Computed values

rev-vdW-DF2 run on α-cristobalite SiO2(101) with 4.9 single silanols per nm², band of the torsion of OH bonded to Si (mixed with the torsion of OH bonded to B; one mode per cell) at the reacting site before the step B-O-H* + HfCl4 → B-O-HfCl3* + HCl (earlier: BCl3 binds at O-H and loses Cl as HCl, then H2O replaces the grafted group's Cl with OH, releasing HCl (twice)), 1.6 nm² cell (remark: not checked against measurements) finished: infrared intensity (per cell, field normal to the surface) = 0.1 km/mol
rev-vdW-DF2 run on β-Si3N4(10-10) functionalized with NH2 at 4.5/nm² and NH at 4.5/nm², band of the antisymmetric C-H stretch of CH3 bonded to N (the 2nd highest in wavenumber of 3 such; 4 modes per cell) at the reacting site after the step N-H* + Hf(NMe2)4 → N-Hf(NMe2)3* + HNMe2, cell area 1.3 nm² (remark: not checked against measurements; the product may have lower forms) finished: infrared intensity (per cell, field normal to the surface) = 63 km/mol
PBEsol run on Si(100)-(2×1) with the dangling bond of each dimer atom saturated by H, band of the twist of CH2 bonded to C and N (mixed with the rock of CH3 bonded to C; wag of CH2 bonded to C and N; 6 modes per cell) at the reacting site after the step Si-H* + Hf(NEt2)4 → Si-Hf(NEt2)3* + HNEt2, cell area 1.2 nm² (remark: not checked against measurements; the product may have lower forms; rough, from few k-points) finished: infrared intensity (per cell, summed over both in-plane directions) = 51 km/mol